hydroxylated α-Al2O3(1-102), with 4.1 terminal OH and 4.1 bridging OH per nm², C atom (in C5H7O2; bonded to 3 H and C; one of 2 alike) of reacted acetylacetone (enol) (split into C5H7O2 (on Al) and H (on O)), coverage 0.82 per nm²; r2SCAN ΔSCF on r2SCAN+rVV10 geometries (remark: other products may be lower); C 1s binding energy (referenced to the vacuum level of the adsorbate-free surface, calibrated to one measured line) 290.19 eV
bare monoclinic HfO2(001), C atom (in C2H6N; bonded to 3 H and N; one of 2 alike) of reacted SiH(NMe2)3 (split into C4H13N2Si (on Hf and O) and C2H6N (on Hf)), coverage 0.95 per nm²; PBEsol ΔSCF on r2SCAN+rVV10 geometries (remark: its lab check passed, but had no case like this; the surface is metastable, as it has a lower form; other products may be lower); C 1s binding energy (referenced to the vacuum level of the adsorbate-free surface, calibrated to one measured line) 290.61 eV
α-cristobalite SiO2(101) with 4.9 single silanols per nm², C atom (in C8H23OSb2Si2; bonded to 3 H and C) of the adsorbed product of the step O-Sb(OEt)2* + Sb(SiMe3)3 → O-Sb(OEt)(Sb(SiMe3)2)* + SiMe3(OEt) (earlier: Sb(OEt)3 binds at O-H and loses OEt as EtOH), coverage 0.61 per nm²; r2SCAN ΔSCF on r2SCAN+rVV10 geometries (remark: its lab check passed, but had no case like this; the product may have lower forms; less sure, as electrons probably drifted into a level that the hole pulls down); C 1s binding energy (referenced to the vacuum level of the adsorbate-free surface, calibrated to one measured line) 290.26 eV